1. NbSSe [#62]: r2SCAN+rVV10 mass density 5.34 g/cm³, energy relative to competing phases 12 meV atom⁻¹, E_coh per atom 5.30 eV atom⁻¹, density of states at the Fermi level 0.42 per eV per atom